Computed values

1. magnesium oxide (MgO) (space group Fm$\bar{3}$m, #225), H$_{\mathrm{i}}$–Al$_{\mathrm{Mg}}$ pair, charge 0, Cs symmetry, atom: the defect's H, with 4 Mg and 4 O as neighbours: r²SCAN on-site force constant along the stiffest axis (all other atoms fixed) 12.4 eV/Å², middle eigenvalue of the on-site force-constant matrix with all other atoms held fixed 10.9 eV/Å², lowest eigenvalue of the single-atom Hessian (all other atoms frozen) 7.94 eV/Å², harmonic ZPE(H) − ZPE(D) 89 meV
2. wurtzite gallium nitride (space group P6$_{3}$mc, #186), Si$_{\mathrm{Ga}}$–Al$_{\mathrm{Ga}}$ pair, charge +1, Cs symmetry, atom: the defect's Al, with 4 N as neighbours: r²SCAN (remark: further local modes may be missing) on-site force constant along the stiffest axis (all other atoms fixed) 22.6 eV/Å², middle eigenvalue of the on-site force-constant matrix with all other atoms held fixed 21.0 eV/Å², lowest eigenvalue of the single-atom Hessian (all other atoms frozen) 18.5 eV/Å²
3. ordered Hf$_{0.5}$Zr$_{0.5}$O$_{2}$ (space group Pc, #7), H$_{\mathrm{i}}$–La$_{\mathrm{Zr}}$ pair, polar orthorhombic phase, Hf and Zr in alternate (001) planes, charge 0, C1 symmetry, atom: the defect's H, with 1 O, 1 Hf, 1 Zr and 1 La as neighbours: r²SCAN on-site force constant along the stiffest axis (all other atoms fixed) 45.1 eV/Å², middle eigenvalue of the on-site force-constant matrix with all other atoms held fixed 3.09 eV/Å², lowest eigenvalue of the single-atom Hessian (all other atoms frozen) 1.59 eV/Å², harmonic ZPE(H) − ZPE(D) 89 meV
4. ZB indium phosphide, P$_{\mathrm{In}}$–Mg$_{\mathrm{In}}$ pair, charge 0, C1 symmetry, atom: the defect's Mg, with 4 P as neighbours: r²SCAN (remark: further local modes may be missing) on-site force constant along the stiffest axis (all other atoms fixed) 7.21 eV/Å², middle eigenvalue of the on-site force-constant matrix with all other atoms held fixed 6.29 eV/Å², lowest eigenvalue of the single-atom Hessian (all other atoms frozen) 5.10 eV/Å²
5. cubic indium oxide, F$_{\mathrm{O}}$–C$_{\mathrm{O}}$ pair, charge +1, C1 symmetry, atom: the defect's C, with 1 O and 3 In as neighbours: r²SCAN on-site force constant along the stiffest axis (all other atoms fixed) 19.9 eV/Å², middle eigenvalue of the on-site force-constant matrix with all other atoms held fixed 14.0 eV/Å², lowest eigenvalue of the single-atom Hessian (all other atoms frozen) 10.3 eV/Å²
6. monoclinic zirconia, O$_{\mathrm{i}}$–O$_{\mathrm{i}}$ pair, charge +1, at a 3-fold site of O, C1 symmetry, atom: the defect's O with the longer distance to its nearest O, with 1 O and 3 Zr as neighbours: r²SCAN on-site force constant along the stiffest axis (all other atoms fixed) 27.9 eV/Å², middle eigenvalue of the on-site force-constant matrix with all other atoms held fixed 11.0 eV/Å², lowest eigenvalue of the single-atom Hessian (all other atoms frozen) 6.68 eV/Å²
7. carbon (C) (space group Fd$\bar{3}$m, #227), Ge$_{\mathrm{C}}$–B$_{\mathrm{C}}$ pair, charge 0, C3v symmetry, atom: the defect's B, with 3 C and 1 Ge as neighbours: r²SCAN on-site force constant along the stiffest axis (all other atoms fixed) 42.8 eV/Å², middle eigenvalue of the on-site force-constant matrix with all other atoms held fixed 42.2 eV/Å², lowest eigenvalue of the single-atom Hessian (all other atoms frozen) 39.9 eV/Å²
8. wurtzite ZnO (space group P63mc), S on O's site next to a vacancy of Zn, charge -2, Cs symmetry, atom: the defect's S, with 3 Zn as neighbours: r²SCAN on-site force constant along the stiffest axis (all other atoms fixed) 12.6 eV/Å², middle eigenvalue of the on-site force-constant matrix with all other atoms held fixed 11.9 eV/Å², lowest eigenvalue of the single-atom Hessian (all other atoms frozen) 8.11 eV/Å²
9. 4H-silicon carbide (space group P6$_{3}$mc, #186), Mg$_{\mathrm{Si}}$–B$_{\mathrm{Si}}$ pair, 4H polytype, charge -2, C1 symmetry, atom: the defect's B, with 4 C as neighbours: r²SCAN on-site force constant along the stiffest axis (all other atoms fixed) 18.8 eV/Å², middle eigenvalue of the on-site force-constant matrix with all other atoms held fixed 15.1 eV/Å², lowest eigenvalue of the single-atom Hessian (all other atoms frozen) 10.9 eV/Å²
10. 2H-tungsten disulfide, N$_{\mathrm{S}}$–C$_{\mathrm{S}}$ pair, 2H polytype, at the measured lattice, charge -1, C3v symmetry, atom: the defect's N, with 1 C and 3 W as neighbours: r²SCAN on-site force constant along the stiffest axis (all other atoms fixed) 21.4 eV/Å², middle eigenvalue of the on-site force-constant matrix with all other atoms held fixed 21.2 eV/Å², lowest eigenvalue of the single-atom Hessian (all other atoms frozen) 14.2 eV/Å²
11. cubic yttrium oxide (space group Ia$\bar{3}$, #206), O$_{\mathrm{i}}$–Hf$_{\mathrm{Y}}$ pair, charge -2, C1 symmetry, atom: the defect's O, with 1 Hf, 3 Y and 6 O as neighbours: r²SCAN on-site force constant along the stiffest axis (all other atoms fixed) 18.4 eV/Å², middle eigenvalue of the on-site force-constant matrix with all other atoms held fixed 14.9 eV/Å², lowest eigenvalue of the single-atom Hessian (all other atoms frozen) 10.5 eV/Å²
12. 2H-molybdenum disulfide (space group P6$_{3}$/mmc, #194), O$_{\mathrm{S}}$–F$_{\mathrm{S}}$ pair, 2H polytype, at the measured lattice, charge -1, Cs symmetry, atom: the defect's F, with 2 Mo and 1 O as neighbours: r²SCAN on-site force constant along the stiffest axis (all other atoms fixed) 10.9 eV/Å², middle eigenvalue of the on-site force-constant matrix with all other atoms held fixed 6.61 eV/Å², lowest eigenvalue of the single-atom Hessian (all other atoms frozen) 4.24 eV/Å²